Calculated properties

formula & space group & system & functional & remark & result \\
\hline
Rb$_{2}$NaP & P6$_{3}$/mmc, #194 & ε$_{biax}$ = -0.75% in the (0001) plane & PBEsol & - & average volume per atom 32.7 Å^3/atom \\
RbLiCdF6 & P312 & - & PBEsol & without LO-TO splitting & highest Γ-point phonon frequency 439 cm^-1 \\
Sn$_{3}$MgO$_{4}$ & Amm2, #38 & +4.5% shear, axes [010] and [100] & LDA & - & calculated band gap 0.75 eV \\
Sr$_{2}$LaSi$_{6}$ & P6/mmm, #191 & - & r2SCAN & - & formation energy from the elements -0.46 eV per atom \\
Zr$_{6}$N$_{2}$O & P-31m, #162 & - & r²SCAN+rVV10 & - & formation energy from the elements -1.62 eV per atom \\
Zn$_{2}$Pb$_{2}$Bi$_{3}$As & C2, #5 & - & PBEsol & - & lowest optical phonon frequency at Γ (imaginary shown as negative) 22.76 cm^-1 \\
Sc$_{2}$In$_{2}$O & R-3m, #166 & - & PBEsol & - & basal-plane ρλ 10.88 10⁻¹⁶ Ω m²; product of resistivity and electron mean free path along the c direction 30.68 10⁻¹⁶ Ω m²; ν (Hill average) 0.293; aggregate compressional wave velocity V$_{P}$ 4.919 km s⁻¹; transverse wave speed c$_{T}$ in a polycrystalline solid 2.661 km s⁻¹; Debye temperature Θ$_{D}$ from the average sound velocity 335.9 K \\
SrAlPt$_{2}$Ga$_{4}$ & Amm2, #38 & - & TPSS & - & density of states within about 0.2 eV of the Fermi energy 0.368 states/eV per atom \\